Calculated properties

Calculations on the v_Ga–Fe_Ga pair in GaN (total magnetization (μB): 2 for q = 0, 3 for q = -1) with r2SCAN (remark: the spin is unsure; may be a broken-symmetry spin state; this method missed its lab check) yield a trap level E_t − E_v (0/−) of 0.97 eV and a trap depth E_c − E_t (0/−) of 1.39 eV. With HISS, we obtain for the H_i–Mg_Hf pair in HfZrO4 in Pc (N↑ − N↓ equivalent to 1 μB at q = 0 and 0 μB at q = -1, higher-lying local minimum at q = 0) (remark: one charge is never the lowest (negative U)) a configuration-coordinate difference ΔQ between the q = 0 and q = -1 equilibrium geometries of 3.93 amu^½ Å and a largest shift in atomic position between the relaxed 0 and -1 charge states of 0.54 angstrom. Calculations on ZnTe (F-43m) at a substitutional Cl doping level of 2.8×10²⁰ cm⁻³ (Te-site dopant fraction x = 1.56%) (periodically repeated neutral impurity, at the pure host's r2SCAN+rVV10 lattice constants, SOC not included) with r2SCAN (remark: the same calculation in HSE06 missed its lab check; the Fermi level is uncertain; the sampled k-points may miss some valleys) yield an E_F − E_V of 2.335 eV and a shift of the absorption edge to higher energy of 0.522 eV. With LAK on r2SCAN geometries, we obtain for an In atom (bonded to 5 O; 3.42 Å from the defect) at an O vacancy (charge +2; the missing O was bonded to 1 In and 2 Ga; nearest metals Ga at 1.7 Å, In at 2.4 Å, Ga at 2.9 Å, Ga at 3.0 Å and In at 3.4 Å) in amorphous In-Ga-Zn oxide (In:Ga:Zn = 3:2:1) (remark: such values missed their lab check, which had only other elements; a learned potential made the glass; includes a lasting rearrangement of the glass) a ¹¹⁵In quadrupole coupling C_Q (eQV_zz/h) of -74 MHz.